r2SCAN predicts that an O atom (bonded to 1 Ga and 3 Zn; 2.31 Å from the defect) at interstitial H (charge -1; as H on metal; nearest metals Ga at 1.5 Å, Zn at 2.1 Å, Ga at 2.7 Å, Zn at 2.9 Å and Ga at 3.1 Å) in gallium zinc oxide (amorphous, 1 Ga per 1 Zn) (remark: such values missed their lab check; a learned potential made the glass; usually not the lowest form at this charge) has a quadrupole coupling C_Q of ¹⁷O of -2.37 MHz and a field-gradient asymmetry η of 0.83.
LAK on r2SCAN geometries gives an O atom (bonded to 2 In and 1 Ga; 2.75 Å from the defect) at an O vacancy holding one H (charge -1; as H on metal; the missing O was bonded to 1 In and 2 Ga; nearest metals In at 1.7 Å, Ga at 1.9 Å, Ga at 1.9 Å, Ga at 3.2 Å and Ga at 3.6 Å) in amorphous phase of In-Ga-Zn-O with 1:4:1 cation stoichiometry (remark: such values missed their lab check; a learned potential made the glass; metals trap two of the electrons, and in HSE06 such forms are almost never as stable as charge +1) a quadrupole coupling C_Q of ¹⁷O of 5.70 MHz.
HSE06 on r2SCAN geometries gives an O atom (bonded to 3 In and 1 Ga; 3.04 Å from the defect) at interstitial H (charge -1; as a hydroxyl; nearest metals Ga at 2.4 Å, In at 2.6 Å, In at 2.7 Å, In at 2.8 Å and In at 2.9 Å) in indium gallium oxide (amorphous, 3 In per 1 Ga) (remark: such values missed their lab check; a learned potential made the glass; metals trap two of the electrons, and in HSE06 such forms are almost never as stable as charge +1; includes a lasting rearrangement of the glass) a quadrupole coupling C_Q of ¹⁷O of -2.89 MHz.
LAK on r2SCAN geometries predicts that an O atom (bonded to 2 In and 1 Zn; to 3 In and 1 Zn without the defect; 2.91 Å from the defect) at an O vacancy holding two H (charge +2; as one H on metal and a hydroxyl; the missing O was bonded to 1 In and 3 Zn; nearest metals In at 1.9 Å, Zn at 2.2 Å, Zn at 2.2 Å, Zn at 2.3 Å and In at 3.3 Å) in indium zinc oxide (amorphous, 1 In per 3 Zn) (remark: such values missed their lab check; a learned potential made the glass) has a quadrupole coupling C_Q of ¹⁷O of -2.26 MHz.
r2SCAN predicts that an O atom (bonded to 3 Ga; to 2 Ga and 1 Zn without the defect; 2.40 Å from the defect) at an O vacancy (charge +2; the missing O was bonded to 2 Ga and 1 Zn; nearest metals Ga at 1.9 Å, Ga at 2.0 Å, Zn at 2.0 Å, Zn at 3.2 Å and Ga at 3.3 Å) in amorphous Ga-Zn oxide (Ga:Zn = 2:1) (remark: such values missed their lab check; a learned potential made the glass; includes a lasting rearrangement of the glass) has a quadrupole coupling C_Q of ¹⁷O of 4.28 MHz and a field-gradient asymmetry η of 0.66.
LAK on r2SCAN geometries predicts that an O atom (bonded to 1 In and 2 Ga; 3.09 Å from the defect) at interstitial H (charge +1; as a hydroxyl; nearest metals Ga at 2.5 Å, In at 2.7 Å, In at 2.7 Å, Ga at 2.8 Å and In at 3.1 Å) in indium gallium oxide (amorphous, 1 In per 1 Ga) (remark: such values missed their lab check; a learned potential made the glass) has a quadrupole coupling C_Q of ¹⁷O of 4.71 MHz.
r2SCAN predicts that an O atom (bonded to 4 In; 3.49 Å from the defect) at interstitial H (charge -1; as a hydroxyl; nearest metals Zn at 2.4 Å, In at 2.6 Å, In at 2.7 Å, Zn at 2.8 Å and In at 2.9 Å) in indium zinc oxide (amorphous, 2 In per 1 Zn) (remark: such values missed their lab check; a learned potential made the glass; it may ionize in a larger cell; metals trap two of the electrons, and in HSE06 such forms are almost never as stable as charge +1; includes a lasting rearrangement of the glass) has a quadrupole coupling C_Q of ¹⁷O of -2.57 MHz and a field-gradient asymmetry η of 0.47.
r2SCAN predicts that an O atom (bonded to 3 In and 1 Zn; 3.45 Å from the defect) at an O vacancy (charge 0; the missing O was bonded to 3 In and 1 Zn; nearest metals Zn at 1.5 Å, In at 2.1 Å, In at 2.1 Å, In at 2.6 Å and In at 3.5 Å) in amorphous phase of In-Ga-Zn-O with 2:1:1 cation stoichiometry (remark: such values missed their lab check; a learned potential made the glass; it may ionize in a larger cell) has a quadrupole coupling C_Q of ¹⁷O of 2.46 MHz and a field-gradient asymmetry η of 0.39.
LAK on r2SCAN geometries gives an O atom (bonded to 2 In and 2 Ga; 3.96 Å from the defect) at interstitial H (charge +1; as a hydroxyl; nearest metals Ga at 2.4 Å, Zn at 2.6 Å, Ga at 2.7 Å, Ga at 3.3 Å and In at 3.4 Å) in amorphous phase of In-Ga-Zn-O with 1:2:1 cation stoichiometry (remark: such values missed their lab check; a learned potential made the glass) a quadrupole coupling C_Q of ¹⁷O of 2.72 MHz.
r2SCAN gives an O atom (bonded to 2 In, 1 Ga and 1 Zn; 3.27 Å from the defect) at an O vacancy holding one H (charge +1; as H on metal; the missing O was bonded to 1 In, 1 Ga and 1 Zn; nearest metals Zn at 1.8 Å, In at 2.0 Å, Ga at 2.5 Å, Ga at 3.3 Å and In at 3.7 Å) in a-InGaZnO4 (cooling rate 3 K/ps) (remark: such values missed their lab check; a learned potential made the glass) a quadrupole coupling C_Q of ¹⁷O of 1.34 MHz and a field-gradient asymmetry η of 0.81.
HSE06 on r2SCAN geometries gives an O atom (bonded to 2 Ga and 1 Zn; 1.89 Å from the defect) at interstitial H (charge +1; as a hydroxyl; nearest metals Ga at 2.4 Å, In at 2.5 Å, Ga at 2.5 Å, Ga at 2.8 Å and Ga at 3.0 Å) in amorphous In-Ga-Zn oxide (In:Ga:Zn = 2:3:1) (remark: such values missed their lab check; a learned potential made the glass; includes a lasting rearrangement of the glass) a quadrupole coupling C_Q of ¹⁷O of 4.24 MHz.
r2SCAN gives an O atom (bonded to 3 In and 1 Zn; 3.50 Å from the defect) at an O vacancy holding two H (charge +2; as one H on metal and a hydroxyl; the missing O was bonded to 3 In and 1 Zn; nearest metals Zn at 1.8 Å, In at 2.2 Å, In at 2.3 Å, In at 2.8 Å and In at 3.0 Å) in indium zinc oxide (amorphous, 1 In per 1 Zn) (remark: such values missed their lab check; a learned potential made the glass) a quadrupole coupling C_Q of ¹⁷O of 3.11 MHz and a field-gradient asymmetry η of 0.76.
r2SCAN gives an O atom (bonded to 4 In; 3.51 Å from the defect) at interstitial H (charge -1; as a hydroxyl; nearest metals In at 2.3 Å, In at 2.6 Å, In at 2.7 Å, In at 2.9 Å and In at 3.0 Å) in non-crystalline In2O3 (remark: such values missed their lab check; a learned potential made the glass; metals trap two of the electrons, and in HSE06 such forms are almost never as stable as charge +1; includes a lasting rearrangement of the glass; the sign means little, as η is near 1) a quadrupole coupling C_Q of ¹⁷O of 1.31 MHz and a field-gradient asymmetry η of 0.94.
HSE06 on r2SCAN geometries gives an O atom (bonded to 2 In and 1 Ga at 1.83 to 2.18 Å) in amorphous In-Ga-Zn oxide (In:Ga:Zn = 3:2:1) (defect-free, quenched sample 3) (remark: such values missed their lab check; a learned potential made the glass) a quadrupole coupling C_Q of ¹⁷O of 4.69 MHz.
LAK on r2SCAN geometries predicts that an O atom (of a hydroxyl; neighbours Ga at 1.93 Å (which has 4 O), In at 2.16 Å (6 O); H at 0.979 Å; 0.98 Å from the defect) at interstitial H (charge -1; as a hydroxyl; nearest metals In at 2.5 Å, Ga at 2.6 Å, Ga at 2.6 Å, In at 3.0 Å and Ga at 3.2 Å) in indium gallium oxide (amorphous, 1 In per 5 Ga) (remark: such values missed their lab check; a learned potential made the glass; metals trap two of the electrons, and in HSE06 such forms are almost never as stable as charge +1) has a quadrupole coupling C_Q of ¹⁷O of 6.31 MHz and a field-gradient asymmetry η of 0.76.
LAK on r2SCAN geometries gives an O atom (bonded to 3 Ga and 1 Zn; to 3 Ga without the defect; 2.90 Å from the defect) at an O vacancy holding one H (charge +1; as H on metal; the missing O was bonded to 1 Ga and 2 Zn; nearest metals Ga at 1.7 Å, Zn at 2.0 Å, Zn at 2.1 Å, Ga at 3.0 Å and Zn at 3.4 Å) in gallium zinc oxide (amorphous, 1 Ga per 2 Zn) (remark: such values missed their lab check; a learned potential made the glass) a quadrupole coupling C_Q of ¹⁷O of 2.35 MHz.
LAK on r2SCAN geometries gives an O atom (bonded to 2 In and 2 Zn; 3.37 Å from the defect) at an O vacancy holding one H (charge +1; as H on metal; the missing O was bonded to 1 Ga and 3 Zn; nearest metals Zn at 2.0 Å, Zn at 2.2 Å, Ga at 2.3 Å, Zn at 2.7 Å and Zn at 3.3 Å) in amorphous phase of In-Ga-Zn-O with 2:1:2 cation stoichiometry (remark: such values missed their lab check; a learned potential made the glass) a quadrupole coupling C_Q of ¹⁷O of -1.13 MHz.
r2SCAN gives an O atom (of a hydroxyl; neighbours Ga at 1.91 Å (which has 5 O), Ga at 2.07 Å (5 O), In at 2.31 Å (6 O); H at 1.003 Å; 1.0 Å from the defect) at interstitial H (charge +1; as a hydroxyl; nearest metals Ga at 2.3 Å, Ga at 2.5 Å, Ga at 2.6 Å, In at 2.8 Å and In at 2.9 Å) in indium gallium oxide (amorphous, 1 In per 2 Ga) (remark: such values missed their lab check; a learned potential made the glass; the sign means little, as η is near 1) a quadrupole coupling C_Q of ¹⁷O of -4.54 MHz and a field-gradient asymmetry η of 0.95.
r2SCAN gives an O atom (bonded to 3 Ga; 2.53 Å from the defect) at an O vacancy holding one H (charge -1; as H on metal; the missing O was bonded to 3 Ga; nearest metals Ga at 1.6 Å, Ga at 1.9 Å, Ga at 2.1 Å, Ga at 3.2 Å and Ga at 3.4 Å) in non-crystalline Ga2O3 (remark: such values missed their lab check; a learned potential made the glass; metals trap two of the electrons) a quadrupole coupling C_Q of ¹⁷O of 6.65 MHz and a field-gradient asymmetry η of 0.39.
HSE06 on r2SCAN geometries predicts that an O atom (bonded to 1 In and 3 Zn at 1.95 to 2.12 Å) in indium zinc oxide (amorphous, 1 In per 2 Zn) (quenched sample no. 3, free of defects) (remark: such values missed their lab check; a learned potential made the glass) has a quadrupole coupling C_Q of ¹⁷O of -2.30 MHz.
r2SCAN gives an O atom (of a hydroxyl; neighbours Ga at 1.91 Å (which has 5 O), Ga at 1.95 Å (3 O); H at 1.007 Å; 1.01 Å from the defect) at interstitial H (charge -1; as a hydroxyl; nearest metals Ga at 2.4 Å, Ga at 2.5 Å, Ga at 2.6 Å, Ga at 2.6 Å and Ga at 2.9 Å) in gallium zinc oxide (amorphous, 5 Ga per 1 Zn) (remark: such values missed their lab check; a learned potential made the glass; metals trap two of the electrons; includes a lasting rearrangement of the glass) a quadrupole coupling C_Q of ¹⁷O of 6.84 MHz and a field-gradient asymmetry η of 0.26.
LAK on r2SCAN geometries gives an O atom (bonded to 1 In and 3 Zn; 2.79 Å from the defect) at interstitial H (charge -1; as H on metal; nearest metals Zn at 1.7 Å, Zn at 1.7 Å, Zn at 2.6 Å, Zn at 2.7 Å and Zn at 3.0 Å) in amorphous phase of In-Ga-Zn-O with 2:1:3 cation stoichiometry (remark: such values missed their lab check; a learned potential made the glass; usually not the lowest form at this charge; includes a lasting rearrangement of the glass) a quadrupole coupling C_Q of ¹⁷O of -1.69 MHz.
HSE06 on r2SCAN geometries predicts that an O atom (bonded to 3 In and 1 Zn; 3.22 Å from the defect) at an O vacancy (charge 0; the missing O was bonded to 1 In and 3 Zn; nearest metals In at 1.8 Å, Zn at 1.9 Å, Zn at 2.1 Å, Zn at 2.7 Å and Zn at 3.7 Å) in amorphous In-Ga-Zn oxide (In:Ga:Zn = 5:1:6) (remark: such values missed their lab check; a learned potential made the glass) has a quadrupole coupling C_Q of ¹⁷O of 2.01 MHz.
HSE06 on r2SCAN geometries predicts that an O atom (bonded to 1 Ga and 2 Zn; 2.94 Å from the defect) at interstitial H (charge +1; as a hydroxyl; nearest metals Zn at 2.5 Å, Zn at 2.5 Å, Zn at 2.6 Å, Ga at 3.1 Å and In at 3.6 Å) in amorphous phase of In-Ga-Zn-O with 1:3:6 cation stoichiometry (remark: such values missed their lab check; a learned potential made the glass; includes a lasting rearrangement of the glass) has a quadrupole coupling C_Q of ¹⁷O of 4.64 MHz.
LAK on r2SCAN geometries gives an O atom (bonded to 1 In and 3 Zn; to 1 In and 2 Zn without the defect; 2.78 Å from the defect) at interstitial H (charge -1; as a hydroxyl; nearest metals Zn at 2.4 Å, Zn at 2.4 Å, Zn at 2.6 Å, Zn at 2.8 Å and In at 2.9 Å) in indium zinc oxide (amorphous, 1 In per 5 Zn) (remark: such values missed their lab check; a learned potential made the glass; it may ionize in a larger cell; metals trap two of the electrons, and in HSE06 such forms are almost never as stable as charge +1) a quadrupole coupling C_Q of ¹⁷O of 2.55 MHz.
LAK on r2SCAN geometries gives an O atom (bonded to 2 In and 1 Zn; 3.81 Å from the defect) at interstitial H (charge -1; as a hydroxyl; nearest metals Ga at 2.5 Å, Zn at 2.5 Å, Zn at 2.6 Å, Ga at 2.7 Å and In at 2.9 Å) in amorphous In-Ga-Zn oxide (In:Ga:Zn = 1:3:2) (remark: such values missed their lab check; a learned potential made the glass; metals trap two of the electrons, and in HSE06 such forms are almost never as stable as charge +1; includes a lasting rearrangement of the glass) a quadrupole coupling C_Q of ¹⁷O of -3.59 MHz.
LAK on r2SCAN geometries gives an O atom (bonded to 1 Ga and 3 Zn; to 1 In, 1 Ga and 2 Zn without the defect; 3.51 Å from the defect) at interstitial H (charge -1; as a hydroxyl; nearest metals Zn at 2.3 Å, Zn at 2.7 Å, Zn at 2.7 Å, Ga at 2.8 Å and In at 2.8 Å) in amorphous phase of In-Ga-Zn-O with 1:1:4 cation stoichiometry (remark: such values missed their lab check; a learned potential made the glass; metals trap two of the electrons, and in HSE06 such forms are almost never as stable as charge +1; includes a lasting rearrangement of the glass) a quadrupole coupling C_Q of ¹⁷O of -2.45 MHz.
r2SCAN predicts that an O atom (bonded to 1 Ga and 2 Zn at 1.79 to 1.93 Å) in gallium zinc oxide (amorphous, 1 Ga per 5 Zn) (quenched sample no. 5, free of defects) (remark: such values missed their lab check; a learned potential made the glass; the sign means little, as η is near 1) has a quadrupole coupling C_Q of ¹⁷O of 3.77 MHz and a field-gradient asymmetry η of 0.92.
LAK on r2SCAN geometries predicts that an O atom (bonded to 3 In; 2.97 Å from the defect) at an O vacancy (charge 0; the missing O was bonded to 3 In; nearest metals In at 1.7 Å, In at 1.8 Å, In at 2.1 Å, In at 3.5 Å and In at 3.8 Å) in indium zinc oxide (amorphous, 5 In per 1 Zn) (remark: such values missed their lab check; a learned potential made the glass; it may ionize in a larger cell) has a quadrupole coupling C_Q of ¹⁷O of 5.04 MHz.
HSE06 on r2SCAN geometries predicts that an O atom (bonded to 2 In and 2 Zn; to 1 In and 3 Zn without the defect; 2.88 Å from the defect) at an O vacancy (charge +2; the missing O was bonded to 2 In, 1 Ga and 1 Zn; nearest metals In at 1.9 Å, Ga at 2.0 Å, In at 2.6 Å, In at 2.9 Å and Zn at 3.2 Å) in amorphous phase of In-Ga-Zn-O with 3:1:2 cation stoichiometry (remark: such values missed their lab check; a learned potential made the glass; includes a lasting rearrangement of the glass) has a quadrupole coupling C_Q of ¹⁷O of -2.02 MHz.
r2SCAN gives an O atom (bonded to 3 In and 1 Zn; 3.31 Å from the defect) at an O vacancy holding one H (charge +1; as H on metal; the missing O was bonded to 2 Ga and 1 Zn; nearest metals Ga at 1.8 Å, Zn at 1.9 Å, Ga at 2.8 Å, Ga at 3.2 Å and In at 3.5 Å) in amorphous phase of In-Ga-Zn-O with 10:1:1 cation stoichiometry (remark: such values missed their lab check; a learned potential made the glass) a quadrupole coupling C_Q of ¹⁷O of 1.55 MHz and a field-gradient asymmetry η of 0.88.